Compound & Space group & Method & Remark & Result \\
\hline
KPaSe4 & Cmme & r2SCAN+rVV10 & - & EFG tensor eigenvalue V$_{zz}$ for K -1.34 ×10²¹ V/m²; potassium electric field gradient (EFG) asymmetry parameter 0.55; abs(C$_Q$) for K 1.95 MHz; highest NQR transition frequency for K 1.02 MHz \\
La$_6$IrO$_{12}$ & R$\bar{3}$ & r2SCAN & - & absolute local spin moment on Ir including SOC 1.15 Bohr magnetons \\
Sc$_2$PdGe & P2$_1$/m & r2SCAN & - & ρ × λ (worst axis) 182 ×10⁻¹⁶ Ω m² \\
MgTiPd$_2$Sb$_2$ & I$\bar{4}$2d & r2SCAN & - & energy separation between the two highest valence bands 0.06 eV \\
Ca$_2$AgF$_6$ & P$\bar{1}$ & r2SCAN & - & avg. Bader charge (Ag) 1.28 e; avg. Bader charge (Ca) 1.70 e; avg. Bader charge (F) -0.78 e \\
MgTiPtGa & F$\bar{4}$3m & r2SCAN & - & Mg–Ga nearest-neighbor distance 2.74 angstrom; Ti–Pt nearest-neighbor distance 2.74 angstrom \\
Al3Sn(BO3)4 & R32 & r2SCAN & - & EFG tensor eigenvalue V$_{zz}$ for Al -0.29 ×10²¹ V/m²; aluminum electric field gradient (EFG) asymmetry parameter 0.70; abs(C$_Q$) for Al 1.02 MHz; highest NQR transition frequency for Al 0.283 MHz; EFG tensor eigenvalue V$_{zz}$ for Sn -4.27 ×10²¹ V/m²; tin electric field gradient (EFG) asymmetry parameter 0.00 \\
Sc$_2$RuZn & P4/mmm & r2SCAN & - & ρ × λ (worst axis) 11.3 ×10⁻¹⁶ Ω m² \\
Rb$_3$BiNp$_2$O$_9$ & P$\bar{3}$m1 & r2SCAN+U & - & theoretical min. direct gap 1.97 eV; theoretical band gap with SOC 1.24 eV \\
MgZnCo4S8 & F-43m & r2SCAN+SOC & - & valence-band spin splitting 0.00 meV; spin splitting Δ$_{CB}$ 1 meV \\
NiPd$_3$Sb$_2$ & Ibam & r2SCAN & - & abs(C$_Q$) for Sb 110 MHz; highest NQR transition frequency for Sb 32.8 MHz \\
AlAmO$_3$ & I4/mcm & r2SCAN & - & Al–O nearest-neighbor distance 1.89 angstrom; Am–O nearest-neighbor distance 2.45 angstrom \\
Cu$_5$GaP & P4/mmm & r2SCAN & - & Cu–P nearest-neighbor distance 2.33 angstrom; Cu–Cu nearest-neighbor distance 2.57 angstrom; Cu–Ga nearest-neighbor distance 2.57 angstrom \\
vacancy-ordered double perovskite Cs$_2$PtI$_6$ & - & r2SCAN+rVV10 & - & avg. Bader charge (Cs) 0.82 e; avg. Bader charge (Pt) 0.15 e; avg. Bader charge (I) -0.30 e \\
Nb$_2$V$_3$Ge & R$\bar{3}$m & r2SCAN & - & partial DOS of Nb 4d states at E$_F$ per eV and Nb atom 0.68; partial DOS of V 3d states at E$_F$ per eV and V atom 1.05; partial DOS of Ge 4s states at E$_F$ per eV and Ge atom 0.060; partial DOS of Ge 4p states at E$_F$ per eV and Ge atom 0.12 \\
Ru$_2$GaB$_2$ & I4/mmm & r2SCAN & metallic, and in good metals electrons carry most of the heat & K/μ 1.88; speed of sound (longitudinal) 6.95 km/s; transverse sound velocity 3.88 km/s; Debye-averaged speed of sound 4.32 km/s; Debye temperature 582 K; minimum lattice thermal conductivity 1.7 W/m-K \\
CaAl2 & P63/mmc & r2SCAN & - & electron occupation of the 3p subshell per aluminum atom 2.6; centroid of the occupied Al 3p PDOS (E$_F$ = 0) -2.39 eV \\
CeMg$_2$TiN$_4$ & Pmn2$_1$ & r2SCAN & - & mean atomic volume 14 A^3/atom \\
ScFePH & P4/nmm & r2SCAN & - & formation energy from the elements -0.9 eV atom⁻¹ \\
Na$_2$FeSe$_2$ & Ibam & r2SCAN+SOC & - & orbital magnetic moment of iron with spins along c 0.059 Bohr magnetons; orbital magnetic moment of selenium with spins along c 0.003 Bohr magnetons; orbital moment μ$_L$ of Fe with magnetisation parallel to [140] 0.057 Bohr magnetons; orbital moment μ$_L$ of Se with magnetisation parallel to [140] 0.002 Bohr magnetons \\
Hg(NO$_3$)I & Pnma & r2SCAN+rVV10 & - & electron mass parallel to the b-axis 0.97 m_e; m$_e$*[100] 1.0 m_e; electron m* (∥ c) 1.3 m_e \\
Ca$_3$Zn$_2$ & Immm & r2SCAN & - & imaginary part of the interband dielectric function at 0.5 eV 56; imaginary part of the interband dielectric function at 0.75 eV 39; imaginary part of the interband dielectric function at 1 eV 35; imaginary part of the interband dielectric function at 1.25 eV 24; imaginary part of the interband dielectric function at 1.5 eV 16; imaginary part of the interband dielectric function at 2 eV 8.2 \\
Ti$_2$RhPt$_6$ & C2/m & r2SCAN & - & CIELAB lightness L* 83; CIELAB red-green coordinate a* 0.00; yellowness (b*) -1; CIELAB chroma C* 1 \\
PtSbAs & P2$_1$/c & r2SCAN & - & intraband plasma frequency 2.42 eV; Fermi velocity v$_F$ (rms) 5.79 ×10⁵ m/s; product of resistivity and mean free path 51.5 ×10⁻¹⁶ Ω m²; lowest free-carrier plasma energy 2.21 eV; ω$_p$,max 2.67 eV; best-axis ρλ 44.0 ×10⁻¹⁶ Ω m² \\
BiMnPa2O8 & I-4 & r2SCAN & - & formation energy from the elements -2.9 eV atom⁻¹ \\
Mg$_5$Pt$_2$AgIn$_2$ & P4/mbm & r2SCAN & - & mean atomic volume 20 A^3/atom \\
LiScOSe & I$\bar{4}$m2 & r2SCAN & - & energy separation between the two highest valence bands 0.59 eV \\
Ba$_2$MoO$_3$F$_4$ & Cc & r2SCAN shifted to the HSE06 gap & - & refractive index n$_b$ at 589 nm 1.79; n(589 nm) at 63° from c 1.87; refractive index at 589 nm in a direction 27° from the a axis 1.90 \\
RbScW2O8 & P-3m1 & r2SCAN+SOC & - & valence-band spin splitting 0.00 meV; spin-splitting parameter α of the valence band 0.00 eV Å; spin splitting Δ$_{CB}$ 0.00 meV; conduction-band spin-splitting coefficient α 0.00 eV Å \\
Tl3Sm2ErSe6 & C2/m & HSE06 & 4f levels left out & theoretical energy gap 1.7 eV \\
GaZr2Te4 & C2/m & r2SCAN+rVV10 & - & intraband plasma frequency 2.83 eV; Fermi velocity v$_F$ (rms) 4.93 ×10⁵ m/s; product of resistivity and mean free path 31.0 ×10⁻¹⁶ Ω m²; lowest free-carrier plasma energy 1.91 eV; ω$_p$,max 3.26 eV; best-axis ρλ 23.2 ×10⁻¹⁶ Ω m² \\
CaCoGa6 & P4/mmm & r2SCAN & - & EFG tensor eigenvalue V$_{zz}$ for Ca 2.21 ×10²¹ V/m²; calcium electric field gradient (EFG) asymmetry parameter 0.00; abs(C$_Q$) for Ca 2.18 MHz; highest NQR transition frequency for Ca 0.467 MHz; EFG tensor eigenvalue V$_{zz}$ for Co -0.37 ×10²¹ V/m²; cobalt electric field gradient (EFG) asymmetry parameter 0.00 \\